HISS run on CaAgCuSi2 (I-4m2), at 3 GPa (remark: without LO-TO splitting) finished: highest-frequency Γ mode without LO–TO splitting = 475 1/cm
EAM (force field) run on MoNiAl2 (Fm-3m, cubic), (001) plane strained biaxially by +2% (remark: without LO-TO splitting) finished: highest-frequency Γ mode without LO–TO splitting = 260 1/cm